Calculated properties

Within WC, D022 Pd3Ta (I4/mmm) is found to have a N(E) within ~0.2 eV of E_F of 0.356 states/eV per atom and a ⟨v_F⟩ of 5.340 10⁵ m/s.
Ti2Ta2NbCo5 (P4/mmm) (+3% biaxial strain in the (110) plane) was studied in vdW-DF, where its N(E) within ~0.2 eV of E_F equals 1.223 states/eV per atom and its average in-plane normal stress (+ tensile, − compressive) equals 3.959 GPa.